First-principles data

TiGeSb (space group P4/nmm), (001) surface by r2SCAN meta-GGA -> Cl adsorption energy (r2SCAN) -0.669 eV
tetragonal Ag3Ga2InSe6 (space group I-4), shells: Ag 4d Se 4p by PBEsol-1/2 on Ag 4d and Se 4p -> difference between the direct and fundamental band gaps (PBEsol-1/2 on Ag 4d and Se 4p) 0.00 eV
rhombohedral Br6K3Sm (space group R3) by HSE06 hybrid DFT (remark: 4f levels left out) -> calculated smallest valence-to-conduction band separation at the same k-point 5.81 eV, calculated E_gap with SO coupling 5.62 eV
jacutingaite (HgPt2Se3) by r²SCAN+rVV10 -> formation energy -0.42 eV/atom
monoclinic Mg3Se2Te (space group Cc) by the Wannier-Mott model (on r²SCAN's masses and permittivity) (remark: by the Wannier-Mott model) -> calculated electron–hole binding energy counted in the optical gap E_opt 0.10 eV
monoclinic Pb2Se4Si (space group P2_1/c), neutral missing selenium atom (V(Se)), Se-rich growth conditions by r2SCAN meta-GGA -> E_form 2.13 eV
tetragonal AuBaSn3 (space group I4mm) by DFT-LDA -> modulus of rigidity 24 GPa, elastic modulus (E) 63 GPa
hexagonal CSiV2 (space group P6_3/mmc), rich: C by r2SCAN meta-GGA -> E_surf for the lowest-energy termination of the most easily formed face in the C-rich limit 2.05 J/m^2, Φ (lowest-energy face, lowest-energy termination, C-rich limit) 4.10 eV